At the HSE06 level, Ba2TiOF6 (No. 9) shows a theoretical band gap of 6.01 eV.

At the r²SCAN level, Ni2TaGa (No. 225) shows an energy of formation of -0.37 eV per atom.

At the r2SCAN+rVV10 level, CsNa2Br3 (No. 71) shows a net moment of 0.00 μB per atom.

At the HSE06 level, LuCu2ScS4 (No. 26) shows a theoretical least direct gap of 2.48 eV.

At the r2SCAN+D3 level, Na7Bi3O10 (No. 2) shows a volume of 13.2 Å³ per atom.

According to r2SCAN+rVV10, CsMn2Cd2As3 (No. 194) has a largest atomic moment of 4.12 μB, a magnetisation of 0.00 T and a lead of parallel spins over the best other order of -194.3 meV per magnetic atom.

At the HSE06 level, RbYbBr3 (No. 127) shows a theoretical band gap of 2.85 eV.

At the PBEsol+U+V (U and V by linear response) level, FeNbCl6 (No. 5) (element: Nb) shows a largest moment of an atom by PBEsol+U+V of 3.57 μB.

At the GGA-PBE level, FeSi-type osmium monosilicide (No. 198) shows a theoretical band gap of 0.50 eV. Measurements on it find a band gap of 0.34 eV (cubic).

At the r2SCAN+rVV10 level, HgAu2SnSe4 (No. 82) shows a bulk modulus of 25 GPa.

At the r²SCAN level, AgSrO2 (No. 12) shows a net moment of 0.00 μB per atom.

At the r²SCAN level, LuHfTaB6 (P6/mmm) shows a volume of 9.8 Å³ per atom.

According to r²SCAN, LaNiIr3Be4 (P4/mmm) has a theoretical band gap of 0.00 eV.

According to r²SCAN, BaMgAsH (P63mc) has a density of 4.04 g/cm³ and a cohesive energy of 3.21 eV/atom.

According to r²SCAN, U7B2C7 (No. 65) (remark: the magnetic order is undecided) has a largest atomic moment of 1.33 μB, a magnetisation of 0.00 T and a size of the spin polarisation at Fermi level of 0.0 %.

At the r2SCAN+U level, AgCrO2(SO4) (No. 11) shows a theoretical least direct gap of 1.16 eV.

At the AFQMC on cohesion (with the RPA's size correction) level, lithium magnesium orthosilicate (No. 82) shows a cohesive energy by AFQMC of 5.43 eV per atom and a share of the cohesive energy that comes from correlation of 30 %.

At the HSE06 level, TlLaTe2 (R-3m) shows a theoretical least direct gap of 2.26 eV.

According to r2SCAN+U, dimanganese trioxide (No. 163) has a net moment of 1.00 μB per atom.

According to r2SCAN+rVV10, niobium(III) iodide (No. 59) has a density of 5.46 g/cm³, an energy above competing phases of 22 meV/atom, a cohesive energy of 3.39 eV/atom and a states at Fermi level of 0.00 per eV per atom.

According to GGA-PBE, Nd2Pt2Pb (No. 127) has an energy of formation of -0.96 eV per atom.

At the GGA-PBE level, Ti4WSi3 (No. 162) (spin-paired calculation) shows a density of 6.22 g/cm³, a cohesive energy of 6.11 eV/atom and a states at Fermi level of 0.54 per eV per atom.

According to r2SCAN+U, Ni2O(SO4) (No. 141) has a largest altermagnetic splitting of 0.54 eV, a mean altermagnetic splitting of 0.116 eV and a lead of the best altermagnetic order over the best other of 0.8 meV per magnetic atom.

At the r²SCAN level, LiYS2 (No. 19) shows a net moment of 0.00 μB per atom.